Calculated properties

compound, space group, functional, shear modulus G [GPa], E [GPa]
rhombohedral InSn6Te8, R-3, r2SCAN+rVV10, 10, 25
orthorhombic HoSeBr, Pmmn, r2SCAN+D4, 16, 40
orthorhombic La3Zn11, Immm, r2SCAN+rVV10, 33, 87
orthorhombic perovskite lanthanum scandate, -, r2SCAN meta-GGA, 86, 221
Zr2Cd3In3, Pmmm, r2SCAN meta-GGA, 52, 130
orthorhombic Sc3Ni6Sn5, Immm, r2SCAN meta-GGA, 45, 121
Nb3Mo5, P4/mmm, r2SCAN meta-GGA, 100, 262
Tl4SiS4, Cc, r2SCAN meta-GGA, 7, 18
hexagonal KPd3Hg2, P6/mmm, r2SCAN meta-GGA, 36, 94
rhombohedral Sc2AsSe, R-3m, DFT (PBEsol), 57, 141
Li24Nb7WO32, Cm, r2SCAN meta-GGA, 63, 157
rhombohedral Mg4CdSe5, R3m, r2SCAN+rVV10, 16, 45
orthorhombic DyRhSi, Pnma, r2SCAN meta-GGA, 65, 168
orthorhombic Eu2PdGe, Amm2, r2SCAN+rVV10, 19, 51
tau4-FeAl3Si2, Pbcn, r2SCAN meta-GGA, 90, 217
monoclinic GeSbSe, C2/m, r2SCAN+D4, 14, 35
tetragonal Hf5N4, I4/m, r2SCAN meta-GGA, 129, 329
orthorhombic Sr2PdGe3, Fmmm, r2SCAN meta-GGA, 38, 94
hexagonal ZrMoN2, P63/mmc, r2SCAN meta-GGA, 126, 330
orthorhombic NaV2O4, Pmmn, r2SCAN+U, 43, 109
Hf2Ni, I4/mcm, r2SCAN meta-GGA, 24, 68
Zr8C3N4, C2/m, r2SCAN meta-GGA, 158, 384
cubic LiRu3Al4, Im-3m, r2SCAN meta-GGA, 114, 282
orthorhombic Y3Ag3Ga8, Immm, r2SCAN meta-GGA, 50, 127